First-principles data

r2SCAN+rVV10 gives the (20-21) Sc4SbS3 surface (P6_3/mmc, #194) a γ_surf of 1.19 J m-2.

r2SCAN+D4 gives the (0001) surface of 1T-HfTe2 (P-3m1) a γ_surf of 0.12 J m-2.